DFT results

Q: What does harmonic transition-state theory on optB88-vdW//rev-vdW-DF2 give for the surface reaction H2O* + F* ⟶ HF* + OH* on the Mo(111) slab (remark: the same calculation in rev-vdW-DF2 missed its lab check on barriers)?
A: The common logarithm of the rate constant of the back reaction in s⁻¹ per site, at 300 °C and unit coverages is 11.4.